Calculated properties

Na2SrVO(PO4)2 (Pnma) by r2SCAN+U => electron DOS mass mde 14 mₑ, effective density of states in the conduction band at room temperature 1.3e+21 cm^-3, energy difference from the first conduction band to the next with the same spin 0.00 eV, absolute energy difference between the majority- and minority-spin conduction band edges 0.77 eV, effective mass of a hole (m*h) 19 mₑ, mdh* 9.9 mₑ
Cs2FeI4 (P2_1/m) by r2SCAN+U+rVV10 => closest Fe–I contact distance 2.64 Å, closest Cs–I contact distance 3.76 Å
CsRbNaP (P-3m1) by r2SCAN with spin–orbit coupling => VB spin splitting 0.00 meV, valence-band linear Rashba/Dresselhaus spin-splitting coefficient 0.00 eV Å, spin splitting of the conduction band 0.00 meV, spin-splitting coefficient αCB 0.00 eV Å
C10H15ClN4O2S (P-1) by r2SCAN+rVV10 => average Bader volume of C 8.6 Å3, average Bader volume of H 5.1 Å3, average Bader volume of O 16.1 Å3, average Bader volume of N 12.7 Å3, average Bader volume of S 29.0 Å3, average Bader volume of Cl 36.2 Å3
Ti6TaIn3 (P2_1/m) by DFT-r2SCAN => tantalum electric field gradient (Vzz) 23.6 ×10²¹ V/m², Ta-site field-gradient asymmetry parameter 0.06, size of the Ta NMR quadrupolar coupling CQ 1808 MHz, highest nuclear quadrupole resonance frequency of tantalum 387 MHz
Ba2AgBi3 (Pmm2) by r2SCAN+rVV10 => abs. cross section per particle volume (small sphere in water, 400–700 nm) 14 μm²/μm³, abs. cross section per particle volume (small sphere in water, 700–1350 nm) 5.8 μm²/μm³
KCe(CO3)2 (C2/c) by r2SCAN+U => V/N 14 Å^3/atom
FeIn2Se4 (I-42m) by r2SCAN+rVV10 => ab-plane effective electron mass 0.29 mₑ, electron effective mass along [001] 0.26 mₑ
BaBi2O5 (Cmcm) by DFT-r2SCAN => abs. cross section per particle volume (small sphere in water, 400–700 nm) 15 μm²/μm³, abs. cross section per particle volume (small sphere in water, 700–1350 nm) 6.3 μm²/μm³
La3CoGa5 (P-62m) by DFT-r2SCAN => electron occupation of the 4s subshell per gallium atom 1.1, band center ε_4s − EF of occupied Ga states -6.08 eV, electron occupation of the 4p subshell per gallium atom 2.1, band center ε_4p − EF of occupied Ga states -2.38 eV
MoSi2-type Au2Al (I4/mmm) by DFT-r2SCAN => L* value 82, a* 5, CIELAB b* 1, chroma (C*ab) 5
Au7Ge (Fm-3m) by DFT-r2SCAN => free-carrier plasma frequency 5.54 eV, rms band velocity at the Fermi level 8.24 ×10⁵ m/s, λ × ρ0 14.2 ×10⁻¹⁶ Ω m²
Ba3SbP (Cmmm) by r2SCAN+rVV10 => dE_g/dP -15.8 meV/GPa, theoretical dE_g/d ln V 0.46 eV, theoretical V(∂Eg^dir/∂V) 0.46 eV, hydrostatic bulk modulus 29.1 GPa
C10H22N2O (C2/c) by r2SCAN+rVV10 => average Bader volume of C 7.7 Å3, average Bader volume of H 6.1 Å3, average Bader volume of O 21.0 Å3, average Bader volume of N 11.6 Å3
La5Ni2Al3 (Cmcm) by DFT-r2SCAN => interband contribution to ε2 at 0.5 eV 81, interband contribution to ε2 at 0.75 eV 49, interband contribution to ε2 at 1 eV 40, interband contribution to ε2 at 1.25 eV 32, interband contribution to ε2 at 1.5 eV 27, interband contribution to ε2 at 2 eV 22
C18H36B20Cu2 (P-1) by r2SCAN+rVV10 shifted to the HSE06 gap => E_onset (direct absorption, α = 1/μm) 4.40 eV, theoretical blueshift of the absorption onset from the bandgap 0.08 eV, E_onset (direct absorption, α = 10/μm) 4.44 eV, direct contribution to the absorption coefficient at 589 nm 0.00 per μm, ideal solar cell efficiency η (thickness L = 0.5 μm, direct absorption) 0.0 %
Np2NCl3 (C2/m) by r2SCAN+U => nitrogen electric field gradient (Vzz) 1.92 ×10²¹ V/m², N-site field-gradient asymmetry parameter 0.18, size of the N NMR quadrupolar coupling CQ 0.951 MHz, highest nuclear quadrupole resonance frequency of nitrogen 0.756 MHz
TeSe2 (P1) by r2SCAN+rVV10 => ratio of bulk to shear moduli (K/G) 2.01, longitudinal sound velocity vL 2.47 km/s, sound velocity vT (shear mode) 1.35 km/s, average sound velocity 1.51 km/s, θ_Debye 143 K, κ_min 0.29 W/mK
CaAgAl (Pnma) by DFT-r2SCAN => rigidity modulus 26.4 GPa, Young's modulus of elasticity 68.9 GPa, Poisson ratio (ν) 0.30, theoretical density 4.38 g/cc, hydrostatic bulk modulus 58.0 GPa, AU 1.1
Ce2PrSmN4 (P2/m) by DFT-HSE06 (remark: 4f moments left out) => max. abs. magnetic moment per Ce atom (within atomic spheres) 0.87 μB
Cu2InSe3 (Cc) by DFT-r2SCAN (remark: metallic, and in good metals electrons carry most of the heat) => ratio of bulk to shear moduli (K/G) 3.23, longitudinal sound velocity vL 4.02 km/s, sound velocity vT (shear mode) 1.88 km/s, average sound velocity 2.12 km/s, θ_Debye 222 K, κ_min 0.54 W/mK
BaLaAuSe2S (Cmcm) by r2SCAN with spin–orbit coupling => r2SCAN+SOC band gap 1.71 eV
Cs4Ce3YSe8 (R-3m) by r2SCAN+rVV10 => theoretical band gap 0.8 eV
AlSbO3 (P2_12_12_1) by r2SCAN+rVV10 => average Bader volume of Al 3.6 Å3, average Bader volume of Sb 21.3 Å3, average Bader volume of O 16.9 Å3
KTlTcF6 (P-31c) by DFT-r2SCAN => closest Tc–F contact distance 1.95 Å, closest K–F contact distance 2.68 Å, closest Tl–F contact distance 2.77 Å
CsPuS2 (R-3m) by r2SCAN+rVV10 => electron DOS mass mde 11 mₑ, effective density of states in the conduction band at room temperature 8.9e+20 cm^-3, energy difference from the first conduction band to the next with the same spin 0.05 eV, absolute energy difference between the majority- and minority-spin conduction band edges 0.61 eV, effective mass of a hole (m*h) 0.72 mₑ, mdh* 0.64 mₑ
LaTaS4 (I41/amd) by r2SCAN+rVV10 => electron DOS mass mde 0.76 mₑ, effective density of states in the conduction band at room temperature 1.7e+19 cm^-3, E_CB2 − E_CB1 0.64 eV, effective mass of a hole (m*h) 1.6 mₑ, mdh* 2.5 mₑ, effective density of states for holes at room temperature 9.8e+19 cm^-3
Ca2Co17 (R-3m) by DFT-r2SCAN => electron occupation of the 3d subshell per cobalt atom 7.8, band center ε_3d − EF of occupied Co states -2.96 eV
La6Mg23Bi (Fm-3m) by DFT-r2SCAN => orbital-resolved DOS at EF for La 5d (eV⁻¹ per La atom) 1.42, orbital-resolved DOS at EF for La 4f (eV⁻¹ per La atom) 0.097, orbital-resolved DOS at EF for Bi 6s (eV⁻¹ per Bi atom) 0.009, orbital-resolved DOS at EF for Bi 6p (eV⁻¹ per Bi atom) 0.064
La2Rh3As (R-3m) by DFT-r2SCAN => L* value 78, a* 2, CIELAB b* 5, chroma (C*ab) 5
YNi2Ga (Pmma) by DFT-r2SCAN => yttrium electric field gradient (Vzz) 3.28 ×10²¹ V/m², Y-site field-gradient asymmetry parameter 0.00, gallium electric field gradient (Vzz) 5.85 ×10²¹ V/m², Ga-site field-gradient asymmetry parameter 0.62, size of the Ga NMR quadrupolar coupling CQ 24.2 MHz, highest nuclear quadrupole resonance frequency of gallium 12.8 MHz
Bi2NiO6 (P4_2/mnm) by r2SCAN+U => mean local plus induced spin moment per Ni atom 2 μB